Computed values

We ran DFT (r2SCAN) on Mn4Pd5Sn4 [P-43m] and found that its theoretical density is 8.37 g/cc, its energy above the convex hull of competing phases is 6 meV per atom, its energy of cohesion is 3.99 eV per atom and its D(EF) is 0.54 per eV per atom. When orthorhombic CsLiNpSe2S [Cmcm] is calculated with DFT (r2SCAN), the magnetic moment is 0.5 μB/atom. When monoclinic K3CoF6 [P2_1/c] is calculated with r2SCAN+U, the theoretical density is 3.11 g/cc and the energy above the convex hull of competing phases is -24 meV per atom. In the lab, K3CoF6 (cubic, Fm-3m) shows a density of 3.11 g/cm³. When tetragonal La4PbBi [I4mm] is calculated with DFT (r2SCAN), the mean atomic volume is 35 Å^3/atom. When trigonal Li3NdSb2 [P-3m1] is calculated with r2SCAN+rVV10, the formation energy is -1.0 eV per atom. We ran DFT (r2SCAN) on tetragonal MgNi2F6 [P4_2/mnm] and found that its shear modulus is 47 GPa and its Young's modulus (Y) is 123 GPa. When monoclinic BaBiF6 [C2] is calculated with DFT (r2SCAN), the theoretical density is 6.10 g/cc, the energy above the convex hull of competing phases is 41 meV per atom and the energy of cohesion is 4.20 eV per atom. We ran r2SCANh on CaSnSiO5 [C2/c] and found that its calculated lowest direct bandgap is 5.33 eV, its calculated fundamental gap including spin–orbit effects is 5.25 eV, its theoretical density is 4.55 g/cc and its energy above the convex hull of competing phases is -4 meV per atom. Experimentally, CaSnSiO5 (C2/c) has a density of 4.3 g/cm³ (malayaite). When orthorhombic K2Mn3P3 [Imm2] is calculated with DFT (r2SCAN), the theoretical density is 3.13 g/cc, the energy above the convex hull of competing phases is 191 meV per atom, the energy of cohesion is 3.19 eV per atom and the D(EF) is 0.20 per eV per atom. When tetragonal HfNF [P4/nmm] is calculated with DFT (r2SCAN), the theoretical density is 8.88 g/cc and the energy above the convex hull of competing phases is 60 meV per atom. We ran DFT (r2SCAN) on monoclinic LiFeS2 [Cm] and found that its magnetic moment is 0.0 μB/atom. We ran DFT (r2SCAN) on UNpAlB6 [Pbam] and found that its magnetic moment is 0.0 μB/atom. When Li3P [Fm-3m] is calculated with LAK, the magnetic moment is 0.0 μB/atom. We ran r2SCAN+rVV10 on rhombohedral RbInSe2 [R-3m] and found that its magnetic moment is 0.0 μB/atom. We ran rev-vdW-DF2 on CsCl-type CsBr [Pm-3m] and found that its formation energy is -1.9 eV per atom. Experimentally, it has a formation enthalpy of -406 kJ/mol (298 K). We ran hybrid DFT (HSE06) on orthorhombic PaO2I [Cmcm] and found that its calculated lowest direct bandgap is 2.80 eV. When rhombohedral NiMnSe2 [R3m] is calculated with r2SCAN+rVV10, the magnetic moment is 0.8 μB/atom. We ran optB86b-vdW on cubic ThRhSb [F-43m] and found that its mean atomic volume is 25 Å^3/atom. When tetragonal CdIn2Se4 [I-42m] is calculated with HSE06+D3, the mean atomic volume is 27 Å^3/atom. We ran r2SCAN+rVV10 on triclinic CsSnS3 [P-1] and found that its calculated band gap is 2.0 eV. As measured, it has a band gap of 2.44 eV (triclinic). When EuHO [P4/nmm] is calculated with r2SCAN+rVV10, the formation energy is -1.9 eV per atom. We ran DFT (PBE) on trigonal Nb3Co2Ni4Ga3 [P-3m1] (no spin) and found that its bulk modulus K is 188 GPa. When cubic BiI3 [Pm-3m] is calculated with DFT (PBE), the theoretical density is 7.11 g/cc, the energy above the convex hull of competing phases is 757 meV per atom, the energy of cohesion is 1.35 eV per atom and the D(EF) is 1.42 per eV per atom. In the lab, BiI3 (R-3) shows a density of 5.64 g/cm³ (293 K) and a cohesive energy of 1.62 eV per atom (heats of formation). When tetragonal SrGeN2 [I-42d] is calculated with DFT (r2SCAN), the theoretical density is 5.46 g/cc, the energy above the convex hull of competing phases is 23 meV per atom and the energy of cohesion is 4.52 eV per atom. When monoclinic Y2Rh3Si5 [C2/c] is calculated with DFT (r2SCAN), the formation energy is -1.0 eV per atom. When Li2BaTiO4 [I-42m] is calculated with hybrid DFT (HSE06), the calculated lowest direct bandgap is 6.30 eV, the theoretical density is 4.12 g/cc and the energy above the convex hull of competing phases is 32 meV per atom. We ran r2SCAN+rVV10 on Ca2LuI6 [P2/m] and found that its highest magnetic moment on any atom is 0.38 μ_B, its μ0M is 0.00 T and its energy change from FM to the most stable non-FM ordering is -14.7 meV per magnetic atom. We ran HSE06+D3 on orthorhombic NaCrBr3 [Pnma] and found that its magnetic moment is 0.8 μB/atom. We ran DFT (r2SCAN) on tetragonal LiPbAcO4 [P4/nmm] and found that its formation energy is -2.2 eV per atom. When Gd3Yb3Tl2N [R3m] is calculated with DFT (r2SCAN), the theoretical density is 10.11 g/cc, the energy above the convex hull of competing phases is 43 meV per atom, the energy of cohesion is 3.69 eV per atom and the D(EF) is 0.87 per eV per atom. We ran r2SCAN+rVV10 on triclinic In2AlI7 [P1] and found that its magnetic moment is 0.0 μB/atom. When hexagonal Zr3Mo2Ge3B [P6_3/mcm] is calculated with DFT (r2SCAN), the calculated band gap is 0.0 eV.